DFT results

| compound | symmetry | case | functional | surface energy of the lowest termination of the easiest face at the B-rich limit [J/m²] | work function of the lowest termination of the easiest face at the B-rich limit [eV] |
|---|---|---|---|---|---|
| TiW$_{2}$B$_{4}$ | Immm | rich: B | r²SCAN | 2.54 | 4.61 |